First-principles data

r2SCAN+rVV10 run on LuCr2Ga (No. 225) finished: maximum local magnetic moment = 3.68 μB, saturation magnetization = 0.00 T, energy gain of the FM state over the most stable alternative spin configuration = -666 meV per magnetic atom
r2SCAN run on Pt2CuGa (No. 139) finished: mass density = 15.60 g/cc, formation energy with respect to competing phases = -40 meV atom⁻¹, cohesive energy E_c = 5.04 eV atom⁻¹, total density of states (TDOS) at E_F = 0.24 per eV per atom
PET-MAD, harmonic (on a structure that the potential relaxed and DFT didn't) run on Li6BaPd (No. 8), element: Ba finished: frequency of the softest zone-centre optic mode with a machine-learning interatomic potential (negative when imaginary) = 55 1/cm, maximum phonon frequency at Γ from a machine-learned interatomic potential (no NAC) = 392 1/cm, MLIP-predicted frequency of the softest cell-doubling mode (negative for an unstable mode) = 20 1/cm, frequency of the most unstable phonon mode with a machine-learned interatomic potential (negative, or 0 if all modes are stable) = 0 1/cm, highest phonon frequency from a machine-learned interatomic potential = 404 1/cm, mean phonon frequency ⟨ω⟩ (MLIP) = 192 1/cm
r2SCAN run on LiBO2 (Cmc21) finished: mass density = 2.17 g/cc; vs expt.: LiBO2 (phase not stated): density = 2.18 g/cm³ (298 K, monoclinic)
r2SCAN+rVV10 run on NbSeCl (No. 164) finished: total magnetic moment per atom = 0.00 μ_B/atom
r2SCAN run on B2 NaCl finished: static relative permittivity = 15.3; vs expt.: NaCl (rock-salt, Fm-3m): static permittivity = 5.62
r2SCAN run on Rb2ZnTiO4 (No. 9) finished: V/N = 17.2 Å3/atom
isotropic Eliashberg theory in PBEsol run on Sc2IrIn (No. 123) finished: superconducting transition temperature from isotropic Eliashberg theory = 0.0 K
r2SCAN run on Zr2WGe2 (P4/mbm) finished: mass density = 9.57 g/cc, formation energy with respect to competing phases = 59 meV atom⁻¹, cohesive energy E_c = 6.06 eV atom⁻¹, total density of states (TDOS) at E_F = 0.27 per eV per atom
derived from perturbation theory for the dielectric response (r2SCAN) run on BiTeI (Pnma) finished: refractive index for light polarised along the slowest principal axis = 3.52, average transverse effective charge of bismuth = 3.78 e
r2SCAN run on BiFeO4 (Cmmm) finished: mass density = 7.56 g/cc, formation energy with respect to competing phases = 71 meV atom⁻¹, cohesive energy E_c = 4.24 eV atom⁻¹
r2SCAN+rVV10 run on Nb6PdAu (Pm-3) finished: V/N = 17.4 Å3/atom
r2SCAN, of the electrons alone, at long wavelengths run on cubic TlCaF3 finished: refraction index = 1.671, birefringence δ = 0.000
r2SCAN run on Rh2CoGa (No. 123) finished: total magnetic moment per atom = 0.79 μ_B/atom
r2SCAN run on LiCdGa (No. 194) finished: mass density = 5.62 g/cc, cohesive energy E_c = 2.02 eV atom⁻¹, total density of states (TDOS) at E_F = 0.26 per eV per atom
r2SCAN run on LiSrP (No. 194) finished: total magnetic moment per atom = 0.00 μ_B/atom
r2SCAN run on Mg2VN3 (No. 12) finished: mass density = 4.17 g/cc, formation energy with respect to competing phases = 118 meV atom⁻¹, cohesive energy E_c = 4.79 eV atom⁻¹
PBEsol run on ZrTi2O (No. 65) finished: ρ(300 K) = 28.1 micro-ohm cm
r2SCAN, of the electrons alone, at long wavelengths run on Zn4B6O13 (I-43m) finished: birefringence δ = 0.000, refraction index = 1.763; vs expt.: refractive index = 1.7464 (at 589 nm)
G0W0 from r2SCAN (with r2SCAN's spin-orbit coupling added) run on CsSnI2Cl (No. 62) finished: calculated minimum direct band gap (G0W0+SOC) = 3.56 eV, calculated minimum direct gap minus fundamental gap from G0W0 with spin-orbit coupling = 0.07 eV
r2SCAN run on Mg5Cu2Ge (No. 140) finished: heat of formation = -0.10 eV atom⁻¹
r2SCAN+rVV10 run on CaBe2Cl6 (No. 8) finished: mass density = 1.86 g/cc, formation energy with respect to competing phases = 134 meV atom⁻¹, cohesive energy E_c = 3.93 eV atom⁻¹
PBEsol run on LiAl2 (No. 139), wavelength: 633, thickness: 10 finished: lowest plasma energy ħω_p over all polarisations = 5.57 eV, ω_p,mid/ω_p,max (principal values) = 1, reflectivity at 633 nm = 75 %, −ε′/ε″ (633 nm) = 0.56, CIE 1976 lightness (L*) = 91, a* (redness/greenness) = -1
rev-vdW-DF2 run on ICl (P21/c) finished: heat of formation = -0.24 eV atom⁻¹; vs expt.: formation enthalpy = -8.44 kcal/mol (α, 298 K)